First-principles data

| Formula | Symmetry | Case | Method | Result | measured |
|---|---|---|---|---|---|
| magnesium indium telluride | I-4, no. 82 | - | r2SCAN+rVV10 | crystallographic density D_x 5.15 g/cc; energy relative to competing phases -11 meV atom⁻¹; cohesive energy (E_coh) 3.05 eV per atom | MgIn2Te4 (β-Cu2HgI4 type, I-42m): density 5.39 g/cm³ |
| AcS3 | P63/m, no. 176 | NM calculation | r²SCAN | crystallographic density D_x 3.37 g/cc; cohesive energy (E_coh) 4.27 eV per atom; electronic DOS g(E_F) 0.094 per eV per atom | - |
| IBr3Cl2 | C2/c, no. 15 | - | rev-vdW-DF2 | crystallographic density D_x 3.46 g/cc; energy relative to competing phases 105 meV atom⁻¹ | - |
| TlCa2BiTe4 | Cmmm, no. 65 | - | r2SCAN+rVV10 | crystallographic density D_x 6.25 g/cc; cohesive energy (E_coh) 3.54 eV per atom | - |